| crystal | system | method | remark | F–Zn(surf) bond length [Å] | shortest H-bond length H···A (accepted from O) [Å] | height above the topmost non-hydrogen atom of the adsorbate-free surface [Å] |
|---|---|---|---|---|---|---|
| hydroxylated wurtzite ZnO(0001), with 5.6 bridging OH per nm² | F atom (bonded to Zn of the surface; accepting 2 H bonds from O) of reacted NF3 (split into NO (with O from the slab, on O) and 3 × F (on Zn)), coverage 0.92 per nm² | r2SCAN+rVV10 | the slab has an unscreened polarization field; other products may be lower | 1.99 | 1.45 | 0.6 |